DFT results

compound & space group & system & functional & result \\
\hline
Fe2 Na1 O3 & P2$_{1}$ & - & r²SCAN+U & formation energy -1.7 eV/atom \\
F5 O2 Sn2 Ta1 & C2/c & spin-paired calculation & r²SCAN+rVV10 & density 4.98 g/cm³; cohesive energy 5.24 eV/atom \\
SrCaMgP2 & P3m1 & - & r²SCANh & calculated band gap 2.4 eV \\
K1 O3 Ru1 & Pm$\bar{3}$m & - & r²SCAN+rVV10 & formation energy -1.4 eV/atom \\
Ba2 Cl1 Cu1 O2 & R$\bar{3}$m & - & r²SCAN+rVV10 & calculated band gap 2.5 eV \\
Ga2 Lu1 & Imma & - & r²SCAN & net magnetic moment 0.0 μB/atom \\
Rh2 Sb1 Te2 & C2/m & - & r²SCAN+rVV10 & net magnetic moment 0.0 μB/atom \\
MgSn2P2 & R-3m & - & rev-vdW-DF2 & density 4.77 g/cm³; states at Fermi level 0.266 per eV per atom \\
Co1 Fe2 N1 Rh1 & P4/mmm & - & r²SCAN & volume 11 Å³/atom \\
NiV2N2 & I4/mmm & - & r²SCAN & shear modulus 123 GPa; Young's modulus 312 GPa \\
F1 K1 O2 Sn1 & P4/mmm & - & HSE & calculated least direct gap 2.60 eV \\
Mg1 Ni1 Sb2 Sc1 & R3m & - & r²SCAN & density 5.74 g/cm³; energy above competing phases 91 meV/atom; cohesive energy 3.77 eV/atom; states at Fermi level 0.40 per eV per atom \\